We ran RPBE against the same mixture relaxed again on CaCu3Ir4O12 (calcium copper iridium oxide) (Im-3) (compare: mixture) and found that its energy in RPBE above the mixture of its competing phases is 77 meV per atom.
We ran RPBE against the same mixture relaxed again on CaPd2As2 (calcium palladium arsenide) (I4/mmm) (compare: mixture) and found that its energy in RPBE above the mixture of its competing phases is 8 meV per atom.
We ran RPBE against the same mixture relaxed again on Bi2Fe4O9 (bismuth iron oxide) (Pbam) (compare: mixture) and found that its energy in RPBE above the mixture of its competing phases is -50 meV per atom.
When AlGeO3 (P-31m) (compare: mixture) is calculated with RPBE against the same mixture relaxed again, the energy in RPBE above the mixture of its competing phases is -23 meV per atom.
When Sc2Ni2In (P4/mbm) (compare: mixture) is calculated with RPBE against the same mixture relaxed again, the energy in RPBE above the mixture of its competing phases is -3 meV per atom.
When ScTi15N8 (scandium titanium nitride) (Imm2) (compare: mixture) is calculated with RPBE against the same mixture relaxed again, the energy in RPBE above the mixture of its competing phases is 16 meV per atom.
When Zr8SnSi7 (zirconium tin silicide) (P-1) (compare: mixture) is calculated with RPBE against the same mixture relaxed again, the energy in RPBE above the mixture of its competing phases is 51 meV per atom.
We ran RPBE against the same mixture relaxed again on L21 Au2ZrIn (compare: mixture) and found that its energy in RPBE above the mixture of its competing phases is 23 meV per atom.